compound; symmetry; system; method; remark; result; experiment
MnMgOS; Cm; -; B3LYP; -; largest spin moment on one atom 4.348 μB; -
Bi4CrCo3O12; R3; -; r2SCAN; -; largest spin moment on one atom 2.870 μB; -
Co9EuSi4; I4/mcm; -; PBE+U; -; largest spin moment on one atom 6.670 μB; -
BiFeTa2O8; Cm; +2% uniaxial strain along [010], other dimensions held; PBEsol; -; "largest spin moment on one atom 3.973 μB; energy relative to the unstrained cell 5.232 meV/atom; uniaxial stress, positive in tension 6.927 GPa"; -
VAlC2; P3m1; +2% uniaxial strain parallel to [0001]; PBEsol; -; "largest spin moment on one atom 0.160 μB; energy relative to the unstrained cell 3.019 meV/atom; uniaxial stress, positive in tension 4.614 GPa"; -
FePtGe2; P21; -; WC; -; largest spin moment on one atom 1.624 μB; -
VHfO4; P21; FM; PBE+U; -; largest spin moment on one atom 1.045 μB; -
hausmannite (Mn3O4); -; -; r2SCAN; not the ground state; largest spin moment on one atom 3.966 μB; ordered moment 3.25 μB (hausmannite, for Mn, 4.7 K, octahedral B' site)